{"compound": "a-InGaZnO₄ (cooling rate 270 K/ps)", "system": "H atom (neighbours Ga at 1.53 Å (which has 3 O); nearest O at 2.58 and 2.63 Å) at an O vacancy holding one H (charge +1; as H on metal; the missing O was bonded to 1 In and 3 Zn; nearest metals Zn at 1.9 Å, Zn at 2.3 Å, In at 2.6 Å, Zn at 2.9 Å and Ga at 3.2 Å)", "method": "LAK on r2SCAN geometries", "remark": "such values missed their lab check, which had only other elements; a learned potential made the glass; includes a lasting rearrangement of the glass", "²H C_Q [MHz]": 0.094, "electric field gradient asymmetry parameter": 0.02}